Relaxed structures from a DFT study of interstitial H near the interface of nitrided SiO2 on the polar faces of 4H-SiC

They can include metastable forms and reference structures, such as a clean host or a free molecule. Learned potentials proposed many of the starting structures, and made any amorphous part.

A periodic cell (C166H7N26O124Si244, net moment 1 μB), relaxed in HSE06:
567
Lattice="10.6704 11.089 0 -11.524 11.089 0 -0.4669 -0.38 26.8402" pbc="T T T"
Si -5.627 15.925 0.499
C -3.528 11.798 0.568
C 7.57 11.8 0.57
C 3.313 7.3 0.747
C 0.212 7.949 0.697
C 1.618 13.144 0.737
C -9.47 13.169 0.708
C 2.864 18.378 0.707
C -0.221 19.039 0.69
C -0.958 2.947 0.826
C -4.756 6.519 0.763
C 6.366 6.689 0.787
C -1.384 14.031 0.83
C 1.241 5.072 0.894
N -2.715 8.793 0.912
N 8.392 8.814 0.926
N -5.683 9.574 0.891
N 5.414 9.583 0.921
N -0.543 10.974 0.929
N 10.56 10.984 0.923
N -6.498 12.488 0.939
N -7.284 15.412 0.946
C 0.795 16.151 0.891
N -1.837 5.828 1.031
N -8.633 10.261 0.96
N 2.463 10.25 0.973
N 4.59 12.473 0.96
N -4.416 14.731 0.99
N 6.677 14.704 1.003
N 3.774 15.377 1.004
N -2.274 16.93 1.034
Si -6.065 7.859 1.298
Si -1.043 9.292 1.32
Si -3.985 10.015 1.278
Si 7.114 10.024 1.293
Si -1.785 12.227 1.336
Si 9.314 12.232 1.333
Si 1.573 19.647 1.338
Si -1.464 20.393 1.321
Si 0.782 3.344 1.438
Si -3.043 7.081 1.418
Si 5.039 7.881 1.372
Si 2.003 8.553 1.359
Si -6.945 10.772 1.379
Si 4.148 10.768 1.402
Si -9.929 11.43 1.371
Si 1.161 11.413 1.39
Si -4.832 13.02 1.372
Si 6.264 12.999 1.38
Si -7.732 13.711 1.364
Si 3.342 13.682 1.392
Si 0.35 14.422 1.446
Si -3.47 18.196 1.442
Si -2.313 4.143 1.458
Si 2.981 5.532 1.455
Si -0.146 6.254 1.488
Si -2.74 15.245 1.457
Si 5.422 15.872 1.462
Si 2.525 16.609 1.453
Si -0.58 17.347 1.488
C -6.099 7.781 3.211
C -0.966 9.244 3.229
C -3.961 10.036 3.202
C 7.137 10.039 3.216
C -1.833 12.228 3.235
C 9.265 12.23 3.233
C 1.572 19.596 3.236
C -1.385 20.34 3.23
C 0.757 3.341 3.305
C -2.258 4.095 3.32
C 2.893 5.57 3.315
C -0.113 6.294 3.337
C -3.114 7.062 3.292
C 4.987 7.803 3.261
C 1.995 8.505 3.254
C -6.945 10.748 3.261
C 4.145 10.746 3.284
C -9.934 11.482 3.259
C 1.158 11.472 3.275
C -4.799 12.959 3.253
C 6.291 12.952 3.267
C -7.801 13.702 3.256
C 3.293 13.688 3.283
C 0.331 14.427 3.311
C -2.678 15.184 3.317
C 5.435 15.924 3.323
C 2.463 16.66 3.316
C -0.537 17.386 3.336
C -3.526 18.164 3.31
C -5.656 15.933 3.508
Si 0.308 1.615 3.896
Si 2.463 3.84 3.926
Si -0.542 4.567 3.935
Si -3.534 5.336 3.937
Si 4.577 6.091 3.931
Si 1.596 6.794 3.923
Si -1.404 7.544 3.918
Si -4.393 8.305 3.871
Si 6.706 8.309 3.893
Si -7.381 9.017 3.87
Si 3.706 9.024 3.902
Si 0.725 9.744 3.893
Si -2.253 10.493 3.861
Si 8.847 10.496 3.865
Si -5.237 11.24 3.887
Si 5.855 11.238 3.904
Si -8.228 11.975 3.893
Si 2.865 11.969 3.916
Si -0.12 12.7 3.902
Si 7.988 13.449 3.907
Si -3.106 13.452 3.906
Si -6.09 14.18 3.901
Si 5.006 14.186 3.917
Si 2.035 14.926 3.931
Si -0.963 15.657 3.936
Si -3.934 16.436 3.939
Si 4.163 17.161 3.92
Si 1.173 17.886 3.92
Si -1.82 18.641 3.926
Si 0.307 20.84 3.883
C 0.306 1.615 5.785
C 2.453 3.841 5.807
C -0.543 4.575 5.812
C -3.535 5.331 5.814
C 4.58 6.077 5.821
C 1.591 6.798 5.81
C -1.406 7.543 5.802
C -4.398 8.289 5.777
C 6.701 8.292 5.794
C -7.381 9.013 5.776
C 3.71 9.017 5.801
C 0.729 9.742 5.787
C -2.256 10.486 5.764
C 8.842 10.487 5.768
C -5.241 11.235 5.785
C 5.853 11.234 5.801
C -8.228 11.973 5.787
C 2.867 11.971 5.805
C -0.122 12.703 5.79
C -3.106 13.448 5.794
C 7.99 13.446 5.797
C -6.087 14.184 5.8
C 5.011 14.189 5.803
C 2.027 14.931 5.811
C -0.966 15.665 5.812
C -3.951 16.425 5.825
C 4.159 17.16 5.804
C 1.168 17.889 5.807
C -1.826 18.637 5.808
C 0.308 20.835 5.779
Si 0.741 3.341 6.414
Si -2.259 4.09 6.413
Si 2.878 5.57 6.426
Si -0.125 6.31 6.416
Si -3.115 7.056 6.424
Si -6.098 7.792 6.42
Si 4.997 7.796 6.434
Si 2.009 8.52 6.436
Si -0.977 9.264 6.418
Si -3.964 10.005 6.408
Si 7.135 10.008 6.42
Si -6.951 10.738 6.41
Si 4.144 10.739 6.429
Si -9.936 11.468 6.399
Si 1.158 11.465 6.408
Si -1.829 12.204 6.399
Si 9.269 12.206 6.401
Si -4.811 12.954 6.42
Si 6.285 12.956 6.427
Si -7.791 13.696 6.415
Si 3.306 13.697 6.422
Si 0.316 14.43 6.416
Si -2.681 15.179 6.415
Si -5.665 15.92 6.421
Si 5.43 15.92 6.429
Si 2.455 16.66 6.421
Si -0.547 17.401 6.417
Si -3.535 18.15 6.432
Si 1.587 19.611 6.425
Si -1.398 20.357 6.419
C -1.404 1.11 8.278
C 0.739 3.343 8.293
C -2.267 4.095 8.283
C -5.246 4.827 8.315
C 2.88 5.568 8.301
C -0.131 6.315 8.291
C -3.114 7.05 8.315
C -6.102 7.783 8.31
C 4.996 7.785 8.321
C -9.088 8.517 8.321
C 2.007 8.516 8.33
C -0.975 9.265 8.309
C -3.967 10 8.301
C 7.131 10.002 8.311
C -6.954 10.733 8.306
C 4.143 10.734 8.322
C -9.936 11.46 8.278
C 1.161 11.458 8.286
C -1.83 12.197 8.276
C -4.813 12.956 8.307
C 6.283 12.958 8.314
C -7.787 13.698 8.291
C 3.311 13.699 8.297
C 0.314 14.431 8.296
C -2.691 15.183 8.284
C -5.671 15.916 8.311
C 2.456 16.657 8.298
C -0.555 17.403 8.291
C -3.537 18.141 8.321
C -1.4 20.356 8.31
Si -1.002 2.843 8.867
Si -3.962 3.599 8.939
Si 1.166 5.101 8.891
Si -1.827 5.81 8.934
Si -4.822 6.552 8.945
Si -2.682 8.777 8.938
Si -5.674 9.5 8.942
Si -11.636 10.99 8.935
Si -0.54 10.988 8.937
Si -3.533 11.722 8.932
Si 7.564 11.725 8.938
Si -6.523 12.46 8.934
Si 4.575 12.462 8.945
Si -9.486 13.173 8.884
Si 1.613 13.172 8.89
Si -1.427 13.93 8.867
Si -4.389 14.687 8.934
Si -7.375 15.422 8.947
Si 0.741 16.19 8.891
Si -2.251 16.899 8.935
Si -5.248 17.64 8.946
Si -3.107 19.868 8.944
Si -7.806 7.285 8.956
Si 3.291 7.284 8.961
Si 0.294 8.026 8.955
Si 5.424 9.502 8.953
Si -8.664 10.241 8.95
Si 2.433 10.241 8.959
Si 3.721 15.422 8.951
Si -0.131 19.116 8.952
C -1.012 2.839 10.714
C -9.478 13.159 10.743
C 1.622 13.159 10.748
C -1.437 13.927 10.713
C 0.741 16.201 10.749
C -3.957 3.602 10.832
C 1.166 5.112 10.75
C -1.824 5.804 10.834
C -4.821 6.549 10.838
C -2.68 8.783 10.829
C -5.681 9.486 10.839
C 5.416 9.487 10.85
C -11.633 10.995 10.837
C -0.533 10.996 10.839
C -3.533 11.725 10.826
C 7.563 11.727 10.833
C -6.53 12.457 10.826
C 4.568 12.46 10.837
C -4.383 14.69 10.826
C -2.25 16.892 10.834
C -5.247 17.637 10.839
C -3.108 19.872 10.835
C -7.816 7.274 10.86
C 3.281 7.274 10.864
C 0.28 8.021 10.861
C -8.674 10.232 10.858
C 2.425 10.233 10.867
C -7.375 15.422 10.852
C 3.722 15.422 10.857
C -0.147 19.11 10.858
Si 0.733 3.338 11.139
Si 0.307 14.427 11.14
Si -1.387 1.148 11.436
Si -2.23 4.068 11.439
Si -3.105 7.052 11.432
Si -3.975 10.002 11.445
Si -6.956 10.727 11.449
Si -1.814 12.236 11.434
Si -4.822 12.965 11.43
Si 6.275 12.967 11.441
Si -2.657 15.155 11.435
Si -3.532 18.14 11.433
Si -5.231 4.826 11.478
Si 2.845 5.543 11.487
Si -0.121 6.28 11.489
Si -6.111 7.755 11.49
Si 4.987 7.754 11.493
Si -9.112 8.499 11.482
Si 1.985 8.499 11.485
Si -0.978 9.285 11.473
Si 7.12 10.004 11.454
Si 4.141 10.73 11.462
Si -9.935 11.486 11.495
Si 1.164 11.488 11.502
Si -7.819 13.693 11.451
Si 3.279 13.694 11.461
Si -5.658 15.913 11.473
Si 2.419 16.634 11.488
Si -0.547 17.368 11.486
Si -1.405 20.373 11.474
C 0.732 3.331 12.862
C 0.306 14.42 12.863
C -1.371 1.174 13.334
C -3.098 7.063 13.295
C -3.985 10.01 13.328
C 7.108 10.012 13.338
C -6.961 10.709 13.335
C 4.136 10.714 13.349
C -1.797 12.263 13.331
C -4.84 12.973 13.296
C 6.257 12.977 13.309
C -3.527 18.148 13.296
C -2.195 4.053 13.358
C -5.192 4.835 13.391
C 2.822 5.503 13.421
C -0.131 6.255 13.44
C -6.13 7.723 13.411
C 4.967 7.721 13.413
C -9.133 8.485 13.366
C 1.966 8.487 13.367
C -0.986 9.317 13.381
C -7.838 13.703 13.354
C 3.26 13.705 13.368
C -2.622 15.139 13.352
C -5.62 15.92 13.385
C 2.396 16.593 13.422
C -0.558 17.341 13.436
C -1.415 20.402 13.383
C -9.938 11.505 13.478
C 1.164 11.51 13.487
Si 0.358 1.842 13.884
Si -2.691 2.36 13.926
Si 2.21 3.737 13.874
Si -0.373 4.385 13.893
Si -3.434 5.337 13.919
Si -7.418 8.983 13.921
Si 3.682 8.984 13.922
Si -2.296 10.557 13.94
Si 8.801 10.556 13.941
Si -5.268 11.247 13.921
Si 5.826 11.254 13.941
Si -0.07 12.932 13.886
Si -3.12 13.447 13.918
Si 1.782 14.828 13.878
Si -0.802 15.473 13.89
Si -3.863 16.42 13.915
Si 4.549 5.958 14.049
Si -1.422 7.59 13.955
Si -4.399 8.267 13.96
Si 6.698 8.266 13.964
Si -8.195 11.976 13.973
Si 2.906 11.981 14
Si -6.104 14.214 13.973
Si 4.993 14.22 13.988
Si -1.85 18.67 13.952
Si -6.548 5.963 14.052
Si 1.564 6.735 14.074
Si -10.383 9.742 14.063
Si 0.717 9.747 14.061
Si 1.136 17.821 14.073
C 0.737 3.301 15.175
C 0.306 14.392 15.175
H -4.386 8.268 15.44
H 6.713 8.262 15.444
O -3.15 5.472 15.531
O -7.621 8.938 15.543
O 3.482 8.943 15.543
O -3.578 16.541 15.528
O -2.711 2.188 15.565
O -2.551 10.741 15.575
O 8.547 10.739 15.574
O -7.896 12.048 15.591
O 3.21 12.063 15.622
O -3.145 13.276 15.557
O 4.541 5.655 15.686
N -1.602 7.797 15.667
N -5.225 11.487 15.659
N 5.869 11.505 15.683
N -6.15 14.177 15.732
N 4.944 14.196 15.749
O 4.115 16.76 15.691
N -2.026 18.86 15.664
N 0.734 9.434 15.805
N 1.197 17.878 15.85
N 0.303 20.509 15.809
N 1.626 6.802 15.851
Si -3.613 11.841 16.182
Si 7.49 11.841 16.186
Si -6.475 12.532 16.244
H 0.723 3.272 16.262
Si -8.974 8.429 16.279
Si 2.126 8.442 16.276
Si 4.625 12.558 16.286
H 0.29 14.363 16.263
Si -2.12 6.34 16.426
Si -2.548 17.406 16.425
O -0.75 5.458 16.677
Si -0.621 8.795 16.693
Si -6.522 15.56 16.719
Si 4.582 15.584 16.732
O -1.176 16.53 16.688
Si -1.05 19.853 16.69
Si 0.597 6.267 17.158
Si 0.177 17.335 17.164
O -4.978 5.18 17.704
O 0.017 7.69 17.707
O -5.427 16.248 17.71
O -3.326 17.846 17.742
O -0.4 18.759 17.712
O -2.887 6.779 17.75
O -8.519 8.408 17.807
O 2.585 8.435 17.802
O -1.286 9.727 17.835
O 7.481 11.933 17.767
O -3.643 11.958 17.762
O -6.659 12.537 17.846
O -7.618 14.972 17.804
O 3.5 15.017 17.843
O -1.759 20.756 17.826
O 4.468 12.603 17.901
Si -4.231 6.35 18.524
Si -4.67 17.421 18.519
O 1.132 5.671 18.59
O 0.727 16.723 18.586
O -5.155 7.669 18.703
O 5.935 7.652 18.708
Si -7.566 13.602 18.68
O 0.223 0.638 18.832
Si 3.571 13.672 18.756
O -0.164 11.786 18.885
O -9.058 13.037 18.903
O 2.086 13.085 18.978
Si -1.089 10.496 19.239
Si -1.542 21.528 19.223
Si -8.661 8.83 19.342
Si 2.447 8.867 19.334
O -5.09 10.328 19.309
O 5.992 10.314 19.303
O 2.057 10.432 19.346
Si 7.171 11.43 19.259
Si -3.928 11.463 19.264
O -9.082 10.39 19.354
Si -9.848 11.805 19.545
Si 1.296 11.839 19.591
Si -5.591 8.835 19.741
Si 5.507 8.819 19.747
O -2.547 10.83 19.766
O 8.531 10.766 19.775
O -3.676 5.806 19.933
O -4.107 16.886 19.928
Si 0.637 6.412 19.988
O 1.379 7.874 20.046
O -7.182 8.773 19.978
O 3.916 8.764 19.989
Si 0.239 17.422 20.008
O -0.996 6.21 20.095
O -4.148 12.795 20.147
O 6.97 12.768 20.134
O -6.882 13.724 20.119
O -1.394 17.2 20.076
O 0.979 18.888 20.071
O 4.201 13.861 20.223
O -0.393 9.846 20.591
O -0.826 20.889 20.57
Si -2.308 5.47 20.729
O -2.184 3.839 20.782
Si -2.749 16.588 20.753
O -2.746 14.969 20.969
O -10.132 11.945 21.145
O -4.918 8.46 21.151
O 6.194 8.456 21.157
O 1.04 11.938 21.201
Si -3.181 2.67 21.312
O 1.151 5.739 21.361
Si -3.74 13.756 21.395
O 0.734 16.726 21.392
Si -6.53 13.465 21.661
Si 4.706 13.68 21.743
Si -10.895 10.672 21.826
Si 0.213 10.691 21.861
O -5.174 14.325 21.945
O 6.129 14.444 21.883
O -6.1 11.968 22.136
O -2.531 5.982 22.237
O -3.45 10.363 22.17
O 7.621 10.383 22.188
O 5.016 12.145 22.181
O -2.899 17.314 22.18
O -2.447 1.812 22.478
Si -4.452 9.156 22.512
Si 6.607 9.185 22.521
O -2.982 12.89 22.537
O -7.907 13.723 22.465
O -0.568 0.039 22.785
O -9.824 9.927 22.79
O 1.231 9.891 22.843
O -0.995 11.21 22.777
O 3.569 14.195 22.752
Si 1.202 5.719 22.965
Si -2.563 11.401 23.018
Si 8.547 11.406 23.012
Si 0.841 16.825 22.997
O 1.525 4.169 23.291
O 5.331 9.795 23.288
O -3.686 8.077 23.381
O -5.696 9.727 23.361
Si -3.365 6.518 23.49
O 2.317 6.745 23.524
O 7.304 8.122 23.476
O 1.391 15.41 23.52
O -5.066 16.703 23.518
Si -3.784 17.674 23.461
O 1.898 17.952 23.458
Si -6.211 11.232 23.577
Si 4.862 11.31 23.558
Si 2.913 3.452 23.653
O -4.729 5.67 23.683
O -0.142 6.132 23.748
O 3.966 4.639 23.84
O -0.537 17.171 23.76
O 3.302 11.269 23.878
O -7.756 11.207 23.964
Si 2.747 14.719 24.028
Si -9.074 10.322 24.177
Si 2.076 10.28 24.181
Si -6.345 16.536 24.465
O -2.896 11.067 24.584
O 8.194 11.115 24.58
O 4.637 6.974 24.734
O -6.543 7.292 24.691
Si -5.831 5.841 24.84
O -2.492 6.46 24.83
Si 3.057 7.376 24.802
Si -8.14 7.477 24.8
O 2.705 8.947 24.841
O -5.358 11.943 24.778
O 5.713 11.946 24.802
O 3.741 15.749 24.782
O -2.923 17.538 24.808
O -8.621 8.99 24.944
O -8.961 13.639 24.955
Si -0.986 6.037 25.123
O -10.019 11.209 25.132
O 2.22 13.582 25.052
Si -1.415 17.104 25.118
O -0.089 2.115 25.232
O 1.149 11.145 25.189
O -0.461 13.189 25.246
O -2.835 2.373 25.378
O -3.221 13.424 25.37
O -1.08 4.455 25.5
Si -3.905 11.934 25.527
Si 7.175 11.958 25.532
O -1.519 15.524 25.496
Si 1.407 1.646 25.669
Si 1.024 12.687 25.699
O -5.95 15.617 25.724
Si -1.367 2.904 25.849
Si -1.762 13.964 25.85
O -0.311 7.141 26.143
O -0.76 18.22 26.138
O -5.012 5.857 26.224
O 2.569 6.684 26.189
O 2.105 17.762 26.151
H 0.816 4.699 26.645
H 6.019 6.631 26.587
H 0.373 15.777 26.643
